HSE06 run on rutile (TiO2), Mo_Ti, charge 0, spin 1, about C2h symmetry, nucleus: Mo with 6 O at 1.97 to 2.05 Å, part of the defect and with the most spin (remark: not checked against measurements) finished: quadrupole coupling eQVzz/h of ⁹⁵Mo = 4.52 MHz, field-gradient asymmetry η = 0.11